Calculations on Mg3HgS3Te (Pmm2) with PBEsol+D3(BJ) yield an electron effective mass of 0.17 electron masses. With SCAN+rVV10, we obtain for BeCdSSe (#26) an electron effective mass of 0.21 electron masses. Calculations on Mo4Sn3PbO16 (R3) with PBEsol yield an electron effective mass of 4.17 electron masses. Calculations on Pb4ZnS5 (#119) with PBEsol+U yield an electron effective mass of 0.56 electron masses. With PBEsol, we obtain for ordered Mg0.75Zn0.25O (#166) an electron effective mass of 0.33 electron masses. Calculations on InAl2P2Sb (Imm2) with SCAN+rVV10 yield an electron effective mass of 0.33 electron masses. Calculations on CaAgSeCl (#166) with TASK yield an electron effective mass of 0.57 electron masses. With LDA, we obtain for Ba3La4O9 (R32) an electron effective mass of 0.54 electron masses. With r2SCAN, we obtain for Cs2Au2Se3S (#38) an electron effective mass of 0.60 electron masses. With SOGGA, we obtain for Cs3NaTe (Pm-3m) an electron effective mass of 0.26 electron masses. Calculations on ordered In0.2Al0.8P (#82) with LAK (remark: doubtful) yield an electron effective mass of 0.36 electron masses. With optB86b-vdW, we obtain for AgRbBi2S4 (C2) an electron effective mass of 0.40 electron masses. Calculations on CaMgS2 (#123) with LDA yield an electron effective mass of 0.33 electron masses. With PBEsol, we obtain for KRb3Br2Cl2F4 (#38) an electron effective mass of 1.19 electron masses. Calculations on AsPO2F6 (#2) with rVV10 yield an electron effective mass of 1.18 electron masses. Calculations on Sn2Pt2S7Te (#8) with LDA yield an electron effective mass of 0.38 electron masses. Calculations on CaAl2Se4 (#82) with SOGGA (remark: doubtful: it relaxed to a cell whose proportions differ from the given one's by over 8%) yield an electron effective mass of 0.25 electron masses. Calculations on SrZnPtO4 (P2/m) with r2SCAN yield an electron effective mass of 1.23 electron masses. Calculations on Sr2AuN (R3m) with WC yield an electron effective mass of 0.16 electron masses. Calculations on K2CdGeS4 (#82) with PBEsol yield an electron effective mass of 0.34 electron masses. Calculations on BeZn5S6 (P3m1) with HSE06 yield an electron effective mass of 0.22 electron masses. With LDA, we obtain for CsRb2Au3 (#123) (remark: doubtful) an electron effective mass of 0.23 electron masses. With PBEsol, we obtain for SnZn3SSe3 (#25) an electron effective mass of 0.29 electron masses. Calculations on CaNbOsGa (#216) with MN15-L yield an electron effective mass of 0.16 electron masses. With r2SCAN, we obtain for NaCd2InSe4 (#121) an electron effective mass of 0.15 electron masses. With HSE06, we obtain for Sr2Lu2AgAuS6 (#38) an electron effective mass of 0.65 electron masses. With r2SCAN, we obtain for RbCsZnO2 (#107) an electron effective mass of 0.55 electron masses. Calculations on LaLuNSeF (#12) with r2SCAN (remark: doubtful) yield an electron effective mass of 0.73 electron masses. Calculations on Ba2AgP (#160) with PBEsol yield an electron effective mass of 0.39 electron masses. With LAK, we obtain for SrSn3Te3Se (#38) an electron effective mass of 0.12 electron masses. Calculations on In2S2BrI (Pmm2) with HSE06+D3(BJ) (remark: doubtful) yield an electron effective mass of 0.64 electron masses. Calculations on InSnF5 (#71) with PBEsol yield an electron effective mass of 0.55 electron masses.